Simulation summary

compound, symmetry, case, method, remark, result
H6 Lu1 Na1 Ru1, F-43m, +6.75% shear strain between [110] and [001], PBEsol+DMFT, -, largest lasting moment of a d shell in the paramagnet 0.039 μB; largest instantaneous moment of a d shell 1.280 μB
Hg1 Se2 Zn1, I-42d, at 4.5 GPa, HSE06, -, lattice constant a 5.821 Å; lattice constant c 11.49 Å; density 7.230 g/cm³; mean distance to the nearest neighbour 2.465 Å; mean distance from the Se site to its 4 nearest neighbours 2.514 Å
Cs3 K1 Mo1 O8 W1, P3m1, -, HSE06, -, volume 23 Å³ per atom
thortveitite-type Sc2Ge2O7, C2/m, -, DD-RSH-CAM, -, calculated smallest direct gap 8.136 eV
AgSbSe, Pnma, -, r²SCAN, -, volume 29 Å³ per atom
Cu1 Hf1 Zr4, P4/mmm, -, v2-sregTM, -, density of states within about 0.2 eV of the Fermi level 1.199 states/eV per atom
Ir1 O3 Sr2, Immm, -, SevenNet-0 (machine-learned potential), -, formation energy -2.0 eV per atom
O4 Sc4 Zr1, I4/m, -, r²SCAN, -, density 4.957 g/cm³; mean distance to the nearest neighbour 2.209 Å; lattice constant a 7.156 Å; lattice constant c 4.383 Å; mean distance from the O site to its 6 nearest neighbours 2.237 Å
Co1 Si1, Pnma, +2.4% biaxial strain in the (001) plane, r²SCAN, -, volume 12 Å³ per atom
Al2 As2 In3 P3, Imm2, -1% biaxial strain in the (001) plane, PBEsol, without LO-TO splitting, highest zone-center phonon frequency 415 cm⁻¹
GaAlS3, R32, -, PBEsol, -, formation energy -0.8 eV per atom
Nb2 Rh1 Ta3, P4/mmm, -, AM05, -, density of states within about 0.2 eV of the Fermi level 0.785 states/eV per atom